Crystal; Method; Remark; Result
cubic NaI (100)/tetragonal Ca4As2O (001) stack; r2SCAN+rVV10 with HSE06 band edges; -; "VBM of NaI relative to Ca4As2O -1.84 eV; CBM of NaI relative to Ca4As2O 0.772 eV"
orthorhombic HfGeTe4 (010)/hexagonal Si3N4 (10-10) stack; r2SCAN+rVV10 with HSE06 band edges; -; "VBM of HfGeTe4 relative to Si3N4 2.23 eV; CBM of HfGeTe4 relative to Si3N4 -2.91 eV"
trigonal SiO2 (10-10)/tetragonal MgF2 (110) stack; r2SCAN+rVV10 with HSE06 band edges; -; "VBM of SiO2 relative to MgF2 1.86 eV; CBM of SiO2 relative to MgF2 0.0918 eV"
cubic Li2O (111)/rhombohedral Ga2O3 (01-12) stack, fit 2; r2SCAN+rVV10 with HSE06 band edges; -; "VBM of Li2O relative to Ga2O3 1.25 eV; CBM of Li2O relative to Ga2O3 3.28 eV"
orthorhombic Cu2MgSiS4 (010)/tetragonal Bi2O2Se (101) stack; r2SCAN+rVV10 with HSE06 band edges; -; "VBM of Cu2MgSiS4 relative to Bi2O2Se -0.492 eV; CBM of Cu2MgSiS4 relative to Bi2O2Se 1.67 eV"
hexagonal MoSe2 (0001)/cubic InP (111)A stack, fit 3; r2SCAN+rVV10 with HSE06 band edges; -; "VBM of MoSe2 relative to InP -0.473 eV; CBM of MoSe2 relative to InP -0.453 eV"
hexagonal LiO (0001)/tetragonal CdGeAs2 (100) stack; r2SCAN+rVV10 with HSE06 band edges; -; "VBM of LiO relative to CdGeAs2 -0.660 eV; CBM of LiO relative to CdGeAs2 3.25 eV"
trigonal MgI2 (01-11)/rhombohedral NaErS2 (10-14) stack; r2SCAN+rVV10 with HSE06 band edges; 4f levels left out; "VBM of MgI2 relative to NaErS2 -0.188 eV; CBM of MgI2 relative to NaErS2 0.813 eV"
I-42d ZnCN2(110) on Pc Ag2ZnSiS4(010); r2SCAN+rVV10 with HSE06 band edges; -; "VBM of ZnCN2 relative to Ag2ZnSiS4 -0.532 eV; CBM of ZnCN2 relative to Ag2ZnSiS4 1.41 eV"
tetragonal BaCu2O2 (001)/monoclinic Al2O3 (100) stack; r2SCAN+rVV10 with HSE06 band edges; -; "VBM of BaCu2O2 relative to Al2O3 2.38 eV; CBM of BaCu2O2 relative to Al2O3 -1.68 eV"
rhombohedral MoS2 (0001)/orthorhombic MgGeN2 (010) stack; r2SCAN+rVV10 with HSE06 band edges; -; "VBM of MoS2 relative to MgGeN2 0.979 eV; CBM of MoS2 relative to MgGeN2 -1.78 eV"
tetragonal AlGaAs2 (100) [zincblende (110)]/cubic CsPbCl3 (110) stack, fit 2; r2SCAN+rVV10 with HSE06 band edges; -; "VBM of AlGaAs2 relative to CsPbCl3 0.487 eV; CBM of AlGaAs2 relative to CsPbCl3 0.685 eV"
tetragonal K2MgH4 (001)/tetragonal KGa3 (112) stack; r2SCAN+rVV10 with HSE06 band edges; -; "VBM of K2MgH4 relative to KGa3 -2.29 eV; CBM of K2MgH4 relative to KGa3 1.80 eV"
Fm-3m PbTe(111) on R-3c Al2O3(01-12), fit 2; r2SCAN+rVV10 with HSE06 band edges; -; "VBM of PbTe relative to Al2O3 3.71 eV; CBM of PbTe relative to Al2O3 -4.10 eV"
tetragonal HfSiO4 (100)/cubic CaF2 (111) stack; r2SCAN+rVV10 with HSE06 band edges; -; "VBM of HfSiO4 relative to CaF2 1.22 eV; CBM of HfSiO4 relative to CaF2 -0.979 eV"
trigonal Si3N4 (10-10)/tetragonal BaTiO3 (110) stack; r2SCAN+rVV10 with HSE06 band edges; -; "VBM of Si3N4 relative to BaTiO3 2.16 eV; CBM of Si3N4 relative to BaTiO3 5.02 eV"
trigonal ThCu2P2 (0001)/monoclinic HfS3 (001) stack; r2SCAN+rVV10 with HSE06 band edges; -; "VBM of ThCu2P2 relative to HfS3 1.78 eV; CBM of ThCu2P2 relative to HfS3 0.190 eV"
tetragonal MnF2 (100)/monoclinic BiVO4 (11-1) stack, fit 2; r2SCAN+rVV10 with HSE06 band edges; -; "VBM of MnF2 relative to BiVO4 0.757 eV; CBM of MnF2 relative to BiVO4 2.44 eV"
I-42d CuAlSe2(110) on Pm-3m TlCl(110), fit 2; r2SCAN+rVV10 with HSE06 band edges; -; "VBM of CuAlSe2 relative to TlCl 1.31 eV; CBM of CuAlSe2 relative to TlCl 1.35 eV"
cubic Cu2O (110)/orthorhombic Ca2Si (011) stack; r2SCAN+rVV10 with HSE06 band edges; -; "VBM of Cu2O relative to Ca2Si -1.42 eV; CBM of Cu2O relative to Ca2Si -0.141 eV"
triclinic HfZrO4 (001) [baddeleyite (001)]/cubic Si (110) stack; r2SCAN+rVV10 with HSE06 band edges; -; "VBM of HfZrO4 relative to Si -3.31 eV; CBM of HfZrO4 relative to Si 0.940 eV"
orthorhombic Ca3SiO (100)/trigonal Si3N4 (10-10) stack; r2SCAN+rVV10 with HSE06 band edges; -; "VBM of Ca3SiO relative to Si3N4 2.61 eV; CBM of Ca3SiO relative to Si3N4 -2.98 eV"
orthorhombic SrGa2Te4 (010)/hexagonal ZnO (0001)A stack; r2SCAN+rVV10 with HSE06 band edges; -; "VBM of SrGa2Te4 relative to ZnO 1.30 eV; CBM of SrGa2Te4 relative to ZnO -0.377 eV"
R-3m MgAl2Se4(0001) on Pnma YAlO3(110); r2SCAN+rVV10 with HSE06 band edges; -; "VBM of MgAl2Se4 relative to YAlO3 2.17 eV; CBM of MgAl2Se4 relative to YAlO3 -3.23 eV"